monoclinic InGaAlN₃ [Cc] by PBE+D3(BJ) -> mean electron effective mass 0.19 electron masses
rhombohedral KLiNb₂O₆ [R3m], biaxially strained by -1.6% in the (0001) plane by SCAN -> mean electron effective mass 2.01 electron masses